Within DFT (LDA), Pt2AgNiSi4 in Pm, no. 6 is found to have a D(E) averaged from about 0.2 eV below to about 0.2 eV above EF of 0.325 states/eV per atom.
InAl5As4Sb2 in P3m1, no. 156 was studied in hybrid DFT (HSE06) (remark: doubtful: it includes the strain energy of another functional's geometry), where its formation energy per atom equals -0.4 eV atom⁻¹.
Within DFT (r2SCAN), La2InTe in R-3m, no. 166 is found to have a mass density of 6.166 g/cm³, a mean NN distance of 3.275 Å, a length of lattice vector a of 4.445 Å, a cell parameter along the c axis of 24.57 Å and a shortest In nearest-neighbor distance of 3.298 Å.
V5S4 in I4/m, no. 87 (+0.5% [001] uniaxial strain) was studied in DFT (r2SCAN), where its average transverse strain equals -0.098 %.
Within DFT (LDA), Sn3GeSi8 in Cm, no. 8 (remark: doubtful: it includes the strain energy of another functional's geometry) is found to have a formation energy per atom of 0.2 eV atom⁻¹.
Within evGW0@PBEsol, Cd3Hg5O8 in P1 (at 4 GPa) is found to have a calculated energy band gap of 1.4 eV.
Nb8CuNi3Pt12 in R-3m, no. 166 was studied in PET-OMat-S (machine-learned potential) (remark: without LO-TO splitting), where its ω_max(Γ) equals 336 1/cm.
Cd4MgSTe4 in R3m, no. 160 was studied in DFT (PBEsol) (remark: without LO-TO splitting), where its ω_max(Γ) equals 277 1/cm.
CaAg2AlSe4 in I222, no. 23 was studied in DFT (LDA), where its D(E) averaged from about 0.2 eV below to about 0.2 eV above EF equals 0.312 states/eV per atom.
Within hybrid DFT (HSE06), BaCaSnBiO6 in F-43m (at 3 GPa) is found to have a calculated energy band gap of 0.0 eV.
Within PET-OMAD-S (machine-learned potential), In3GaTe3Se in Cm, no. 8 (+0.75% [010] uniaxial strain) is found to have a strain energy per atom of 0.201 meV/atom and a uniaxial normal stress (compression negative) of 0.334 GPa.
Within DFT (PBEsol), Ba2ScTaO6 in P4/mmm, no. 123 (-1.5% [001] uniaxial strain) is found to have a V/N of 14 Å^3/atom.
kesterite Cu2CdGeSe4 in I-4 was studied in B3PW91, where its calculated smallest valence-to-conduction band gap at the same k-point equals 1.257 eV. Experimentally, Cu2CdGeSe4 (α, stannite type, I-42m) has a band gap of 1.2 eV.
Within hybrid DFT (HSE06), L10 AuCu ((100) biaxial strain, ε = -4.5%) (remark: doubtful) is found to have a strain energy per atom of 32.15 meV/atom.
InNbP2O8 in C2/m (at 6 GPa) was studied in Hartree-Fock, where its median of the optical transition energies equals 15.55 eV.
Ag12Al5Ga in P-62m, no. 189 was studied in DFT (r2SCAN), where its length of lattice vector a equals 7.732 Å, its cell parameter along the c axis equals 5.734 Å, its mass density equals 8.385 g/cm³ and its mean NN distance equals 2.754 Å.